According to phonons alone in r²SCAN, at 300 K, Ti₄TaN₅ (space group I4/m) has a mean free path of electrons at 300 K in r2SCAN of 3.0 nm.
At the phonons alone in r²SCAN, at 300 K level, CaCu₄Al₈ (space group I4/mmm) shows a mean free path of electrons at 300 K in r2SCAN of 20.3 nm.
According to phonons alone in r²SCAN, at 300 K, Ti₄NbC₄ (space group I4/m) has a mean free path of electrons at 300 K in r2SCAN of 5.0 nm.
According to phonons alone in r²SCAN, at 300 K, Er3CSe2 (space group P-3m1) has a mean free path of electrons at 300 K in r2SCAN of 7.4 nm.
At the phonons alone in r²SCAN, at 300 K level, Y₂Rh₃In₅ (space group Cmc2₁) shows a mean free path of electrons at 300 K in r2SCAN of 3.5 nm.
According to phonons alone in r²SCAN, at 300 K, RuZn₅ (space group Immm) has a mean free path of electrons at 300 K in r2SCAN of 7.3 nm.
At the phonons alone in r²SCAN, at 300 K level, Ir2AuBe3 (space group P4/mmm) shows a mean free path of electrons at 300 K in r2SCAN of 28.2 nm.